[r2SCAN meta-GGA] gallium arsenide [F-43m, #216], ordered alloy with germanium at a site fraction x = 1/8 on the gallium sublattice, charge-neutral Ga7GeAs8 cell with F-43m symmetry, under [111] uniaxial tensile stress, remaining stresses zero: transverse strain (along [1-10], at 15% tensile strain) = -2.2 %, transverse strain (along [1-10], at 16.7% tensile strain) = -2.2 %, transverse strain (along [1-10], at 17.5% tensile strain) = -2.3 %, transverse strain (along [1-10], at 18.8% tensile strain) = -2.2 %, transverse strain (along [1-10], at 20% tensile strain) = -2.2 %
[r2SCAN meta-GGA] gallium nitride [P6_3mc, #186], wurtzite, [0001] tension at a fixed hydrostatic pressure of 4 GPa, other stress components relaxed, stress and strain relative to the hydrostatic state: transverse strain (perpendicular to the load and to [2-1-10], at 15% tensile strain) = -1.5 %, transverse strain (perpendicular to the load and to [2-1-10], at 16.2% tensile strain) = -1.4 %, transverse strain (perpendicular to the load and to [2-1-10], at 17.5% tensile strain) = -1.3 %